tetragonal Au1 Cu4 [I4/mmm], (110) surface, 7.7 Å film by r²SCAN+D4 (remark: doubtful: it includes the strain energy of another functional's geometry) -> surface energy 1.7 J/m2 [experiment: Cu0.8Au0.2 (alloy): mean surface energy = 1.16 J/m² (1123 K)]